Computed values

compound & space group & system & functional & shortest oxygen-tungsten distance [Å] & shortest oxygen-carbon distance [Å] & separation of the oxygen atom from the closest ideal O-neighboring tungsten lattice site [Å] & O jump distance [Å] \\
\hline
W2C & P-31m & O migration by the interstitial mechanism, at the highest saddle for diffusion in three dimensions, O next to 4 W and 3 C & r2SCAN & 1.98 & 2.29 & 1.70 & 1.68 \\